Simulation summary

Task: estimate the PBEsol on r²SCAN geometries result for dissolved Mg in ScAl in Pm-3m (rich limits set by the pure elements or spontaneous vacancies, ignoring other compounds) (remark: the same calculation in r2SCAN missed its lab check; this route is in doubt).
Answer: equilibrium activation energy Q for diffusion via Sc vacancies in the Sc-rich limit, measured from its lowest-energy site 4.13 eV, Q (V_Al mechanism, equilibrium, Sc-rich, from the most stable site) 3.31 eV, Q (V_Sc mechanism, equilibrium, Al-rich, from the most stable site) 1.96 eV and equilibrium activation energy Q for diffusion via Al vacancies in the Al-rich limit, measured from its lowest-energy site 4.88 eV